Computed values

At the transition-state theory on r2SCAN+rVV10 (no better than guessing on published processes) level, the initial uptake of HfCl4 after the inhibitor (dimethylamino)trimethylsilane (100 Pa; a layer with a one-molecule gap in each cell wherever it stays) on bare W(110) surface relative to amorphous SiO$_2$ with 4.1 OH nm⁻² (P$_{prec}$ = 10 Pa) (remark: this method missed its lab check on sticking probabilities; first steps on ideal surfaces, not a film's selectivity; one patch of a glass that a learned potential made; the slab has a lower form; this approach missed its lab check on selectivity; uptake on SiO2 may be too high; uptake on W(110) may be too high) shows a log10 of the uptake rate ratio of W(110) to SiO$_2$ at 150 °C of 1.5 and a log10 of the uptake rate ratio of W(110) to SiO$_2$ at 250 °C of 2.0.